formula & system & functional & remark & σ_2D along the armchair direction (tensile > 0) [N/m] & zigzag 2D stress σ$_{zig}$ (positive = tensile) [N/m] \\
\hline
monolayer SnTe in the SnS structure & at -2% biaxial strain, relaxed from a polar start & DFT (r2SCAN) & not checked against measurements & -0.81 & -1.28 \\
one-monolayer-thick SnS nanosheet adopting the SnS structure type & at -2% strain along the zigzag axis with the other axis held, relaxed from a polar start & DFT (PBEsol) & not checked against measurements & -0.35 & -0.84 \\
an SnS-type monolayer of GeSe & at +4% biaxial strain, relaxed from a polar start & DFT (PBEsol) & not checked against measurements & 1.56 & 2.52 \\
monolayer SnSe in the SnS structure & at -4% biaxial strain, relaxed from a polar start & DFT (r2SCAN) & not checked against measurements & -1.48 & -2.50 \\
monolayer GeS in the SnS structure & at -2% strain along the armchair axis with the other axis held, relaxed from a polar start & DFT (r2SCAN) & not checked against measurements & -0.38 & -0.35 \\